Simulation summary

| formula | case | method | remark | initial-state O 1s core-level binding energy shift relative to the O average in the defect-free film [eV] | O 1s binding energy shift in the initial-state approximation, relative to the same atom without the defect [eV] |
|---|---|---|---|---|---|
| amorphous InGaZnO4 (cooled at 270 K/ps) | O atom (bonded to 3 In and 1 Zn; 3.39 Å from the defect) at interstitial H (charge -1; as a hydroxyl; nearest metals Ga at 2.5 Å, Zn at 2.6 Å, Zn at 2.7 Å, In at 2.7 Å and Zn at 2.8 Å) | DFT-r2SCAN | not checked against measurements; a learned potential made the glass; it may ionize in a larger cell; metals trap two of the electrons, and in HSE06 such forms are almost never as stable as charge +1; includes a lasting rearrangement of the glass; without the cell's charged background, about 0.2 eV higher per unit of positive charge; with the core hole its sign may differ | -0.14 | -0.26 |